Simulation summary

Crystal  System  Method  Remark  Result
ZrO2 (monoclinic, (010) orientation) between TiN(001) electrode layers  N atom (bonded to 5 Ti at 2.12 to 2.27 Å and 1 Zr at 2.27 Å; in the electrode's outer plane) in a stack  PBEsol ΔSCF on r²SCAN geometries  atoms' shifts narrowly missed their lab check; one small model of the interface; the stack has a lower, rebuilt form; the stack's own moments are left out  N 1s binding energy relative to the Fermi level, calibrated to one measured line 397.23 eV; XPS binding-energy shift of N 1s referenced to the average line in the electrode's interior -0.03 eV; ΔE_B(N 1s, initial state) relative to the electrode interior mean -0.04 eV; N 1s BE shift due to final-state effects, relative to the mean BE inside the electrode 0.01 eV
a-SiO2 (4.1 OH/nm²)  N atom (in C9H24HfN3; bonded to 2 C and Hf; one of 2 alike) of the adsorbed product of the step O-H* + Hf(NEtMe)4 → O-Hf(NEtMe)3* + HNEtMe, areal coverage of 0.69 per square nanometer  HSE06 ΔSCF on r²SCAN+rVV10 geometries  its lab check passed, but had no case like this; one small patch, and a learned potential made the glass; the surface is metastable, as it has a lower form; the product may have lower forms  N 1s XPS binding energy referred to the vacuum level of the surface before adsorption and calibrated to a single measured peak 403.34 eV
clean AlN(10-10)  N atom (in C4H13N2Si; bonded to 2 C and Si) of reacted SiH(NMe2)3 (split into C4H13N2Si (on Al and N) and C2H6N (on Al)), areal coverage of 1.08 per square nanometer  PBEsol ΔSCF on r²SCAN+rVV10 geometries  its lab check passed, but had no case like this; other products may be lower  N 1s XPS binding energy referred to the vacuum level of the surface before adsorption and calibrated to a single measured peak 403.64 eV; N 1s binding energy shift relative to the substrate peak 2.28 eV
monoclinic ZrO2(-111) hydroxylated to 4.5 bridged OH groups/nm²  N atom (in C4H13N2OZr; bonded to 2 C and Zr, and to Zr of the surface) of the adsorbed product of the step O-Zr(NMe2)3* + H2O → O-Zr(NMe2)2(OH)* + HNMe2 (earlier: Zr(NMe2)4 binds at O-H and loses NMe2 as HNMe2), areal coverage of 0.75 per square nanometer  r²SCAN ΔSCF on r²SCAN+rVV10 geometries  its lab check passed, but had no case like this; the product may have lower forms  N 1s XPS binding energy referred to the vacuum level of the surface before adsorption and calibrated to a single measured peak 402.60 eV
amorphous Si3N4 with 4.3 NH2 and 4.3 NH per nm²  surface N atom (bonded to H and 2 Si, and to B of the adsorbate; donating an H bond to N; 1.0 Å below the adsorbate-free surface's top heavy atom) beside intact adsorbed BCl3, coverage 0.86 per nm²  HSE06 ΔSCF on r²SCAN+rVV10 geometries  its lab check passed, but had no case like this; one small patch, and a learned potential made the glass; the surface is metastable, as it has a lower form  N 1s XPS binding energy referred to the vacuum level of the surface before adsorption and calibrated to a single measured peak 402.78 eV; N 1s binding energy shift relative to the substrate peak 1.70 eV
unfunctionalized (10-10) face of ZnO in the wurtzite structure  N atom (in C3H8N; bonded to 2 C, and to 2 Zn of the surface) of the adsorbed product of the step Hf(NEtMe)4 → Hf(NEtMe)3* + NEtMe*, areal coverage of 0.75 per square nanometer  PBEsol ΔSCF on r²SCAN+rVV10 geometries  its lab check passed, but had no case like this; the product may have lower forms  N 1s XPS binding energy referred to the vacuum level of the surface before adsorption and calibrated to a single measured peak 403.10 eV
Si3N4 on (1-100) GaN  mean line of the regular N atoms inside the GaN in a stack  HSE06 ΔSCF  one small model of the interface  N 1s CEBE relative to E_v of GaN, calibrated using a single measured line 395.26 eV
clean TiN(100)  surface N atom (bonded to 5 Ti, and to C of the adsorbate; 0.3 Å above the adsorbate-free surface's top heavy atom) beside intact adsorbed CF3COOH, areal coverage of 0.86 per square nanometer  r²SCAN ΔSCF on r²SCAN+rVV10 geometries  its lab check passed, but had no case like this; at best metastable, as a reacted form is lower  N 1s binding energy (referenced to the Fermi level, calibrated to one measured line) 397.73 eV; N 1s binding energy shift relative to the substrate peak 0.51 eV; N 1s XPS shift due to initial-state effects, measured from the substrate's own peak 0.06 eV; final-state (screening) contribution to the N 1s binding energy shift from the substrate line 0.45 eV
amorphous HfO2 with 6.7 F per nm²  N atom (bonded to 2 C, and to Hf of the surface) of intact adsorbed pyridine, coverage 0.84 per nm²  PBEsol ΔSCF on r²SCAN+rVV10 geometries  its lab check passed, but had no case like this; one small patch, and a learned potential made the glass; the surface is metastable, as it has a lower form  N 1s XPS binding energy referred to the vacuum level of the surface before adsorption and calibrated to a single measured peak 405.45 eV
bare Mo(110) surface  N atom (bonded to 3 Mo of the surface) of adsorbed atomic N, areal coverage of 0.89 per square nanometer  PBEsol ΔSCF on r²SCAN+rVV10 geometries  -  N 1s binding energy (referenced to the Fermi level, calibrated to one measured line) 396.66 eV
Si(100)-(2×1), with one OH and one H on each dimer, and every OH on the same side of the row  N atom (in C8H25N4Zr; bonded to 2 C and Zr; one of 3 alike) of reacted Zr(NMe2)4 (turned into C8H25N4Zr (with H from the slab, on O)), coverage 0.85 per nm²  PBEsol ΔSCF on r²SCAN+rVV10 geometries  its lab check passed, but had no case like this; other products may be lower  N 1s XPS binding energy referred to the vacuum level of the surface before adsorption and calibrated to a single measured peak 402.51 eV
bare Ru(0001)  N atom (bonded to 2 C, and to Ru of the surface) of intact adsorbed 1,2,4-triazole, coverage 0.99 per nm²  RPBE ΔSCF on r²SCAN+rVV10 geometries  its lab check passed, but had no case like this  N 1s binding energy (referenced to the Fermi level, calibrated to one measured line) 398.39 eV
clean RuAl(110)  N atom (bonded to N) of intact adsorbed N2, areal coverage of 1.00 per square nanometer  r²SCAN ΔSCF on r²SCAN+rVV10 geometries  its lab check passed, but had no case like this  N 1s binding energy (referenced to the Fermi level, calibrated to one measured line) 398.60 eV
clean NiAl(110)  N atom (bonded to 2 H and C, and to Al of the surface) of intact adsorbed MeNH2, areal coverage of 1.08 per square nanometer  RPBE ΔSCF on r²SCAN+rVV10 geometries  its lab check passed, but had no case like this  N 1s binding energy (referenced to the Fermi level, calibrated to one measured line) 400.32 eV
bare Rh(111)  N atom (bonded to 2 C and Zr) of intact adsorbed Zr(NMe2)4, coverage 1.01 per nm²  r²SCAN ΔSCF on r²SCAN+rVV10 geometries  its lab check passed, but had no case like this; the hole is probably overscreened in this small cell; a charge-transfer final state, so the main line may lie higher  N 1s binding energy (referenced to the Fermi level, calibrated to one measured line) 397.85 eV
gaseous bis(diethylamino)silane (SiH2(NEt2)2)  N atom (bonded to 2 C and Si; one of 2 alike), single molecule in vacuum  RPBE ΔSCF on r²SCAN+rVV10 geometries  -  N 1s BE (vs. E_vac, one-point calibration to experiment) 403.47 eV; nitrogen 1s core-electron binding energy shift (ΔCEBE) from N bonded to 3 H in gaseous NH3 -2.05 eV
Ir(111) with a quarter monolayer of O adsorbed at fcc hollows in a (2×2) pattern  N atom (bonded to 2 C and Hf, and to Ir of the surface; one of 2 alike) of intact adsorbed Hf(NMe2)4, areal coverage of 0.98 per square nanometer  PBEsol ΔSCF on r²SCAN+rVV10 geometries  its lab check passed, but had no case like this  N 1s binding energy (referenced to the Fermi level, calibrated to one measured line) 398.04 eV
bare W(110)  N atom (in C8H23N4Zr; bonded to 2 C and Zr, and to W of the surface; one of 2 alike) of reacted Zr(NMe2)4 (split into C8H23N4Zr (on W) and H (on W)), coverage 0.88 per nm²  PBEsol ΔSCF on r²SCAN+rVV10 geometries  its lab check passed, but had no case like this; other products may be lower  N 1s binding energy (referenced to the Fermi level, calibrated to one measured line) 398.81 eV
amorphous HfO2 on amorphous InGaZn4O7  added N atom (bonded to 1 Ga at 1.90 Å and 3 Zn at 1.92 to 2.04 Å; 1.5 Å into the amorphous InGaZn4O7 from the interface) at an O vacancy with 2 N in place of 2 O beside it (charge 0; 1.1 Å into the amorphous InGaZn4O7 from the interface) in a stack  r²SCAN ΔSCF on HSE06 geometries  atoms' shifts narrowly missed their lab check; one small model of the interface; includes a wider rearrangement of the stack  N 1s BE vs. amorphous InGaZn4O7 VBM (calibrated to one measured line) 394.71 eV
bare α-Al2O3(0001)  N atom (in C6H18N3Zr; bonded to 2 C and Zr) of reacted ZrCp(NMe2)3 (split into C6H18N3Zr (on Al and O) and C5H5 (on Al)), coverage 0.73 per nm²  PBEsol ΔSCF on r²SCAN+rVV10 geometries  its lab check passed, but had no case like this; other products may be lower  N 1s XPS binding energy referred to the vacuum level of the surface before adsorption and calibrated to a single measured peak 403.15 eV
gaseous bis(tert-butylimido)bis(dimethylamido)tungsten (W(NtBu)2(NMe2)2)  N atom (bonded to 2 C and W; one of 2 alike), single molecule in vacuum  RPBE ΔSCF on r²SCAN+rVV10 geometries  its lab check passed, but lacked some of these elements  N 1s BE (vs. E_vac, one-point calibration to experiment) 403.26 eV; nitrogen 1s core-electron binding energy shift (ΔCEBE) from N bonded to 3 H in gaseous NH3 -2.26 eV
gaseous tetrakis(ethylmethylamido)hafnium (Hf(NEtMe)4)  N atom (bonded to 2 C and Hf; one of 4 alike), isolated molecule  PBEsol ΔSCF on r²SCAN+rVV10 geometries  its lab check passed, but lacked some of these elements  N 1s BE (vs. E_vac, one-point calibration to experiment) 402.94 eV; nitrogen 1s core-electron binding energy shift (ΔCEBE) from N bonded to 3 H in gaseous NH3 -2.58 eV
clean Si-Co-Si trilayer-terminated CoSi2(111)  N atom (in C8H21N2Si; bonded to H, C and Si) of reacted SiH2(NHtBu)2 (split into C8H21N2Si (on Co and Si) and H (on Co and Si)), areal coverage of 0.91 per square nanometer  r²SCAN ΔSCF on r²SCAN+rVV10 geometries  its lab check passed, but had no case like this; other products may be lower  N 1s binding energy (referenced to the Fermi level, calibrated to one measured line) 397.78 eV
bare, distorted (100) surface of cubic TaN  surface N atom (bonded to 5 Ta, and to Mo of the adsorbate; 0.6 Å below the adsorbate-free surface's top heavy atom) beside intact adsorbed MoF6, areal coverage of 0.65 per square nanometer  RPBE ΔSCF on r²SCAN+rVV10 geometries  its lab check passed, but had no case like this; the thin slab distorts; the surface is metastable, as it has a lower form; the slab is probably too thin, so it may be 0.4 eV off; at best metastable, as a reacted form is lower  N 1s binding energy (referenced to the Fermi level, calibrated to one measured line) 397.73 eV; N 1s binding energy shift relative to the substrate peak -0.72 eV
metal-insulator-metal stack of amorphous HfO2 and amorphous SiO2 with TiN(001) electrodes (oxygen excess of 1.7 nm⁻²)  N atom (bonded to 6 Ti at 2.00 to 2.21 Å; bonded to the added Ti; in the electrode's outer plane against the amorphous HfO2) at Ti on Hf's site (2.1 Å into the amorphous HfO2 from the electrode's outer plane) in a stack  r²SCAN ΔSCF  atoms' shifts narrowly missed their lab check; one small model of the interface; includes a wider rearrangement of the stack  N 1s binding energy relative to the Fermi level, calibrated to one measured line 397.34 eV; N 1s core-electron binding energy (CEBE) minus its mean inside the electrode without the defect 0.16 eV